We ran r²SCAN+rVV10 on the reaction HfCl4 → HfCl3* + Cl* on amorphous SiO2 functionalized with 4.1 Si-CH3 groups per square nanometer (lateral cell area: 1.45 nm²) (remark: an unconfirmed saddle; one patch of a glass that a learned potential made; the slab may have a lower form) and found that its qB(reacting Si, TS) from Bader charge analysis is 3.14 e, its qB(reacting O, TS) from Bader charge analysis is -1.54 e, its qB(reacting Hf, TS) from Bader charge analysis is 2.48 e and its qB(reacting Cl, TS) from Bader charge analysis is -0.70 e.